With r2SCAN meta-GGA, we obtain for tetragonal LiHgAsO₄ [I4̄] an enthalpy of formation of -1.3 eV atom⁻¹. Calculations on monoclinic Ba₃Sn₂S₇ [P2₁/c] with r2SCAN+rVV10 yield an enthalpy of formation of -1.6 eV atom⁻¹.